Calculated properties

Calculations on an O atom (bonded to 2 In and 2 Zn; 3.74 Å from the defect) at interstitial H (charge +1; as a hydroxyl; nearest metals Zn at 2.4 Å, Ga at 2.6 Å, Ga at 2.6 Å, In at 3.1 Å and Zn at 3.2 Å) in low-density a-InGaZnO4 (ρ = 5.53 g/cm³) with HSE06 on r2SCAN geometries (remark: such values missed their lab check; a learned potential made the glass; the sign means little, as η is near 1) yield a quadrupole coupling C_Q of ¹⁷O of 1.55 MHz.
Calculations on a surface Ru atom (bonded to 6 Al and 4 Ru, and to Cl and Al of the adsorbate; 0.1 Å above the adsorbate-free surface's top heavy atom) beside reacted AlMeCl2 (split into CH3AlCl (on Ru) and Cl (on Al and Ru)) on clean RuAl(110) slab (coverage = 1.00/nm2) with r2SCAN ΔSCF on r2SCAN+rVV10 geometries (remark: its lab check passed, but had no case like this; other products may be lower) yield a core-level Ru 3d5/2 binding-energy shift (relative to the substrate's own line) of 0.14 eV, an initial-state part of the Ru 3d5/2 shift (relative to the substrate's own line) of 0.20 eV and a final-state (screening) part of the Ru 3d5/2 shift (relative to the substrate's own line) of -0.06 eV.